How well do first-principles methods describe Ti5CuSb2 (I4/mcm)?

### Lattice constant a
| source | value | notes |
|---|---|---|
| r²SCAN | 10.4 Å | calculated |
| experiment | 10.48 Å | powder, X-ray Rietveld refinement |

### Lattice constant c
| source | value | notes |
|---|---|---|
| r²SCAN | 5.122 Å | calculated |
| experiment | 5.242 Å | powder, X-ray Rietveld refinement |